Calculated properties

crystal	symmetry	system	functional	remark	result	experiment
Si5GeN8	Cc, No. 9	ε_biax = +2% in the (001) plane	DFT (LDA)	-	hole effective mass (harmonic mean over directions) 1.299 mₑ	-
SnCd3Se2Te2	P4mm	-	r2SCAN+rVV10	doubtful: it includes the strain energy of another functional's geometry	ΔE_f -0.46 eV per atom	-
TiSrLiH6	F-43m, No. 216	uniaxial [111] strain of -1%	DFT-HSE06	doubtful: the cells may be in different spin or electronic states, so their differences needn't come from the stated change	largest on-site spin moment 0.852 Bohr magnetons	-
rutile SnO2	-	uniaxial [001] strain of +2%	DFT-PBEsol	-	strain averaged over the two transverse directions -0.723 %	-
AlCuNb2	Pmmm, No. 47	-	DFT-r2SCAN	-	average volume per atom 15.7 A^3/atom	-
CuPtCo	P3m1, No. 156	ε_biax = +4.5% in the (0001) plane	DFT-PBE	-	out-of-plane strain normal to (0001) -3.243 %	-
Pb2KBr5	I4/mcm, No. 140	-	HSE06@PBE	-	calculated direct band gap 3.940 eV	Pb2KBr5 (monoclinic, P21/c): band gap 4.12 eV
MnKI3	P63/mmc, No. 194	-	DFT-PBE	without LO-TO splitting	highest-frequency Γ mode without LO–TO splitting 160 1/cm	-
La2NiSiS6	P4/mmm	at 15 GPa	DFT-r2SCAN	-	average volume per atom 17.0 A^3/atom	-
CoNi2Al2	Imm2	-	DFT-PBEsol	-	average volume per atom 11.6 A^3/atom	-
NiCo2RuSi8	Pmmm, No. 47	ε_biax = +0.75% in the (001) plane	DFT-PBEsol	-	electronic density of states near the Fermi level (within about 0.4 eV) 0.353 states/eV per atom; average in-plane stress (σ_xx + σ_yy)/2 (tensile > 0) 1.681 GPa	-
W3NbSe8	Pm, No. 6	-	r2SCAN+D3(BJ)	-	ΔE_f -0.60 eV per atom	-